Calculated properties

CsHF2 [C2/m] | HSE06 | calculated VBM–CBM gap: 8.13 eV
AlFe3Ga (10-11) [R-3m, no. 166], 4.2 Å film | PBEsol | calculated VBM–CBM gap: 0.00 eV
BaAl2S4 [I422] | HSEsol+SOC | calculated VBM–CBM gap: 4.80 eV [measured: BaAl2S4 (cubic, Pa-3): band gap 4.1 eV]
Pd2Y3Zn [P-3m1, no. 164] | HISS | calculated VBM–CBM gap: 0.00 eV
tetragonal zircon BiO4V [I4_1/amd, no. 141] | PBEsol+U | calculated VBM–CBM gap: 2.90 eV
Ca3SnSe4 [P4/mmm], (110) surface, 11.8 Å film | HSE03 | calculated VBM–CBM gap: 1.83 eV
Pd3TiZn2 (101) [P4/mmm, no. 123], 11.0 Å film | HSE06 | calculated VBM–CBM gap: 0.00 eV
Ga2In2PSb3 [R-3m, no. 166] | TASK | calculated VBM–CBM gap: 0.00 eV
Ge2C [I41/amd], (110) surface, 14.7 Å film | HISS | calculated VBM–CBM gap: 0.00 eV
MoV10 (100) [C2/m, no. 12], 15.9 Å film | PBEsol | calculated VBM–CBM gap: 0.00 eV
AuBiSr (110) [F-43m, no. 216], 7.5 Å film | HSE06 | calculated VBM–CBM gap: 0.77 eV
Mg2Pd3Sn2 [R3m], (11-20) surface, 11.2 Å film | optPBE-vdW | calculated VBM–CBM gap: 0.00 eV